- rhombohedral KRb2Cu3P2 (space group R-3m): r²SCAN hole mass (harmonic mean over directions) 1.165 m_e
- orthorhombic RbYLuF7 (space group Amm2): r²SCAN+D3(BJ) static permittivity 8.2
- TiNb2Sb (space group P42/mmc): r²SCAN density of states within about 0.2 eV of the Fermi level 1.179 states/eV per atom
- GaB3P4 (space group Cm): r²SCAN Vickers hardness (empirical estimate) 17.97 GPa, longitudinal speed of sound in a polycrystal 9.279 km/s, transverse speed of sound in a polycrystal 5.884 km/s, elastic Debye temperature 806.1 K
- orthorhombic Zr3PdAu5Al3 (space group Imm2): PET-OMAD-S (machine-learned potential) highest zone-centre vibration of the computed cell 244.3 cm⁻¹
- monoclinic Li3LuAs2 (space group C2/m): r²SCAN highest zone-centre vibration of the computed cell 474.7 cm⁻¹
- tetragonal CsRbAgCl7 (space group I-4m2): GGA-PBEsol volume 29.2 Å³ per atom
- cubic Hf4CO3 (space group Pm-3m): DFT-LDA density of states within about 0.2 eV of the Fermi level 0.404 states/eV per atom